First-principles data

crystal  space group  system  method  remark  result  experiment
ordered Hf0.5Zr0.5O2  C2/m, #12  two-dimensional (2D) nanosheet, 1-layer-thick film  HSE06@PBE  -  VBM depth below vacuum 9.06 eV  -
ordered In0.25Ga0.25Al0.5Sb0.25As0.75  Pm, #6  -  PET-OMat-S (machine-learned potential)  -  E_f -0.27 eV/atom  -
Pd3P2S8  P-3m1  sheet, 3 layers  PBE+D3(BJ)  -  CBM effective mass 1.78 m_e  -
CdSnTe4Tl2  I-42m, #121  -  PBE  -  calculated minimum direct band gap 0.582 eV  -
MoSSe  -  Cl substituting for Se in a sheet, 25% Cl  BLYP  -  calculated maximum bandgap in the neighbourhood of the Fermi energy 1.105 eV; calculated E_gap (HOMO-LUMO) 0.000 eV  -
Au2GeNa2Pb  Cm, #8  -  LDA  -  calculated bandgap energy 0.00 eV  -
InGa2Te3  -  sheet  HSE03  -  VBM depth below vacuum 5.64 eV  -
ordered Ga0.6Al0.4P0.8As0.2(010) slab  Cm, #8  t_film = 5.8 Å  PBEsol  -  nearest-neighbor distance averaged over all atoms 2.348 Å; distance between the top and bottom atomic planes of the slab 4.481 Å; minimum distance between any two atoms 2.314 Å  -
MnP-type CrP  Pnma, #62  -  PBE  -  mean density of states in a window of roughly ±0.2 eV centred on E_F 0.874 states/eV per atom  -
Re2Ti  P63/mmc, #194  -  PBEsol  -  B_0 277 GPa  -
Hf3CoRu2B3  Amm2  -  SevenNet-0 (machine-learned potential)  -  B_0 219 GPa  -
Se2V  P-3m1, #164  two-dimensional (2D) nanosheet, 1-layer-thick film  LDA  not the ground state  mean density of states in a window of roughly ±0.2 eV centred on E_F 0.838 states/eV per atom; spin polarisation in the vicinity of the Fermi level -4.21 %; maximum spin magnetic moment on a single atom 0.115 μB  -
O7Si2Y2  -  (110)-oriented film, thickness ≈ 11 Å  HSE06@PBE  -  calculated minimum direct band gap 5.854 eV  -
AlCdInO4  Cm, #8  neutral Al on the In site (Al_In), -1.6% biaxial epitaxial strain on (11-20) (ordered-phase indexing), 28-atom simulation cell, elemental phases as reference  PBEsol  doubtful  formation energy -2.87 eV  -
LaLuO3  -  (11-20) film, about 8 Å thick (on the ordered crystal's own axes)  SCAN  -  VBM depth below vacuum 4.39 eV  -
CsKAgBiI6  F-43m  -  PBEsol  -  density 4.912 g/cm^3; nearest-neighbor distance averaged over all atoms 3.186 Å; unit-cell edge length a 11.91 Å; average nearest-neighbor distance around I (CN = 2) 2.978 Å  -
ordered Ga0.5Al0.5Sb  R3m, #160  neutral Ga on the Sb site (Ga_Sb) (next to 3 Al and 1 Ga), 28 atoms per supercell, pure elements as reference  rev-vdW-DF2  doubtful: it includes the strain energy of another functional's geometry  formation energy 1.62 eV  -
AuSn  -  (10-10)-oriented film, t ≈ 8 Å, outermost Sn atoms replaced with Cu  revPBE  -  calculated bandgap energy 0.00 eV  -
AsIn3PSb(11-20) slab  P3m1, #156  t_film = 6.5 Å  PBEsol  -  nearest-neighbor distance averaged over all atoms 2.618 Å; distance between the top and bottom atomic planes of the slab 5.259 Å; minimum distance between any two atoms 2.517 Å  -
low quartz (O2Si)  -  (10-10) surface, t_film = 15.9 Å  r2SCAN  -  VBM depth below vacuum 7.64 eV  O2Si (amorphous): ionisation energy = 9.4 eV
SiYb(001) slab  Cmcm, #63  t_film = 11.5 Å  r2SCAN+rVV10  -  vacuum work function 3.54 eV  -
AgTi2  -  (001)-oriented film, t ≈ 12 Å, outermost Ti atoms replaced with Zr  LDA  -  nearest-neighbor distance averaged over all atoms 2.808 Å; vertical distance between the top and bottom atoms 10.20 Å; nearest-neighbour distance from a substitution site to the rest of the slab 2.967 Å  -
Li4AlTaO6  Amm2  (010) surface, 10.3 Å film  PBEsol  -  surface energy 0.51 J/m²  -
HfO2  Pca21  (100) surface, 7.9 Å film  LDA  doubtful: it includes the strain energy of another functional's geometry  surface energy 1.82 J/m²  -